With r2SCAN, against HSE06's band edges, we obtain for a substitutional phosphorus impurity at the sulfur site (PS) in K$_{2}$Zn$_{3}$S$_{4}$ (space group #72) a donor energy level below the bottom of the conduction band of 2.51 eV, a height of the impurity acceptor level above the valence-band edge of 1.48 eV and an ionization energy of the deepest defect level, measured from the nearer band edge of 1.48 eV.
Calculations on hydrogen in an interstitial position (H$_\text{i}$) in spinel Y$_{2}$CdSe$_{4}$ with r2SCAN+rVV10, against HSE06's band edges yield a donor energy level below the bottom of the conduction band of 0.20 eV, an acceptor level of interstitial hydrogen above the valence-band maximum of 1.28 eV and an ionization energy of the deepest defect level, measured from the nearer band edge of 0.20 eV.
With r2SCAN, against HSE06's band edges, we obtain for Be on B's site in SbB3O6 (space group C2) a donor energy level below the bottom of the conduction band of 5.32 eV, a height of the impurity acceptor level above the valence-band edge of 1.28 eV and an ionization energy of the deepest defect level, measured from the nearer band edge of 1.28 eV.
Calculations on a substitutional selenium impurity at the bromine site (SeBr) in hexagonal cesium cadmium bromide with r2SCAN+rVV10, against HSE06's band edges yield a donor energy level below the bottom of the conduction band of 2.81 eV, an acceptor level above the VBM of 1.71 eV and an ionization energy of the deepest defect level, measured from the nearer band edge of 1.71 eV.
Calculations on a substitutional zirconium impurity at the niobium site (ZrNb) in RbKNb$_{2}$N$_{4}$ (space group #61) with r2SCAN, against HSE06's band edges yield a donor energy level below the bottom of the conduction band of 2.73 eV, an acceptor level above the VBM of 0.35 eV and an ionization energy of the deepest defect level, measured from the nearer band edge of 0.35 eV.
With r2SCAN+rVV10, against HSE06's band edges, we obtain for hydrogen in an interstitial position (H$_\text{i}$) in MoSeBr (space group #216) a donor energy level below the bottom of the conduction band of 0.72 eV, an acceptor level above the VBM of 1.00 eV and an ionization energy of the deepest defect level, measured from the nearer band edge of 0.72 eV.
Calculations on hydrogen in an interstitial position (H$_\text{i}$) in palladium selenate (space group #15) with r2SCAN, against HSE06's band edges yield a donor energy level below the bottom of the conduction band of 2.16 eV, an acceptor level of interstitial hydrogen above the valence-band maximum of 3.31 eV and an ionization energy of the deepest defect level, measured from the nearer band edge of 1.14 eV.
Calculations on a substitutional nitrogen impurity at the oxygen site (NO) in AgTa$_{3}$O$_{8}$ (space group #15) with r2SCAN, against HSE06's band edges yield a donor energy level below the bottom of the conduction band of 3.20 eV, a dopant acceptor ionisation energy from the valence-band edge of 1.10 eV and an ionization energy of the deepest defect level, measured from the nearer band edge of 1.10 eV.
With r2SCAN+rVV10, against HSE06's band edges, we obtain for a substitutional tellurium impurity at the iodine site (TeI) in cesium tetraiodozincate (space group #11) a donor energy level below the bottom of the conduction band of 3.42 eV, a height of the impurity acceptor level above the valence-band edge of 1.64 eV and an ionization energy of the deepest defect level, measured from the nearer band edge of 1.64 eV.
With r2SCAN, against HSE06's band edges, we obtain for hydrogen in an interstitial position (H$_\text{i}$) in sodium bismuth sulfide (space group #166) a donor energy level below the bottom of the conduction band of 0.18 eV, an acceptor level above the VBM of 1.94 eV and an ionization energy of the deepest defect level, measured from the nearer band edge of 0.18 eV.
Calculations on a substitutional chlorine impurity at the selenium site (ClSe) in ZnBeSe$_{2}$ (space group #33) with r2SCAN+rVV10, against HSE06's band edges yield a donor energy level below the bottom of the conduction band of 1.08 eV, an acceptor level above the VBM of 2.62 eV and an ionization energy of the deepest defect level, measured from the nearer band edge of 1.08 eV.
With r2SCAN+rVV10, against HSE06's band edges, we obtain for hydrogen in an interstitial position (H$_\text{i}$) in Tl$_{2}$SiSe$_{3}$ (space group #2) a donor energy level below the bottom of the conduction band of 1.22 eV, an acceptor level of interstitial hydrogen above the valence-band maximum of 0.82 eV and an ionization energy of the deepest defect level, measured from the nearer band edge of 0.82 eV.
With r2SCAN, against HSE06's band edges, we obtain for a substitutional thallium impurity at the lead site (TlPb) in Pb$_{3}$Ta$_{2}$Nb$_{2}$O$_{13}$ (space group #51) a donor energy level below the bottom of the conduction band of 2.49 eV, an acceptor level above the VBM of 1.12 eV and an ionization energy of the deepest defect level, measured from the nearer band edge of 1.12 eV.
Calculations on the oxygen vacancy (VO) in cubic double perovskite Sr$_{2}$AlSbO$_{6}$ with r2SCAN, against HSE06's band edges yield a donor energy level below the bottom of the conduction band of 1.88 eV, an acceptor level above the VBM of 4.12 eV and an ionization energy of the deepest defect level, measured from the nearer band edge of 2.05 eV.
With r2SCAN+rVV10, against HSE06's band edges, we obtain for a substitutional selenium impurity at the bromine site (SeBr) in Li$_{2}$HfBr$_{6}$ (space group #148) a donor energy level below the bottom of the conduction band of 3.29 eV, an acceptor level above the VBM of 1.77 eV and an ionization energy of the deepest defect level, measured from the nearer band edge of 1.77 eV.
Calculations on hydrogen in an interstitial position (H$_\text{i}$) in Pb$_{2}$InI$_{5}$ (space group #140) with r2SCAN+rVV10, against HSE06's band edges yield a donor energy level below the bottom of the conduction band of 0.80 eV, an acceptor level of interstitial hydrogen above the valence-band maximum of 1.61 eV and an ionization energy of the deepest defect level, measured from the nearer band edge of 0.80 eV.